## (110) Ti3Ni5 surface [P4/mmm, #123], 6.5-Å-thick slab
GGA-PBEsol results
WF: 4.4 eV

## (101) Ti2WSi2 surface [P4/mbm, #127], 10.6-Å-thick slab
r2SCAN meta-GGA results
WF: 4.0 eV

## (010) Pd2In surface [Pnma, #62], 6.3-Å-thick slab
r2SCAN+SOC results
WF: 4.5 eV

## (0001) Ta2Mo5 surface [R-3m, #166], 6.4-Å-thick slab
r2SCAN+SOC results
WF: 4.0 eV

## (110) BaPtPdAl2 surface [Cmme, #67], 8.9-Å-thick slab
GGA-PBEsol results
WF: 3.4 eV

## (11-20) SrAgBi surface [R-3m, #166], 10.0-Å-thick slab
optPBE-vdW results
WF: 3.8 eV

## (101) HfTa4Nb5 surface [P4/mmm, #123], 9.7-Å-thick slab
r2SCAN+D3(BJ)-ATM+SOC results
WF: 3.7 eV

## (10-10) Y2SnN surface [P63/mmc, #194], 15.1-Å-thick slab
r2SCAN+SOC results
WF: 3.4 eV

## Co2SnGe [P21/c], (001) surface, 8.1 Å film
GGA-PBEsol results
WF: 4.4 eV

## Ti2NiAl3 [P63/mmc], (10-10) surface, 4.4 Å film
r2SCAN+SOC results
remark: doubtful
WF: 4.2 eV

## PuSb [Fm-3m], (110) surface, 10.9 Å film
BLYP results
WF: 3.4 eV

## (10-10) RuIr surface [P-3m1, #164], 9.4-Å-thick slab
WC results
WF: 5.3 eV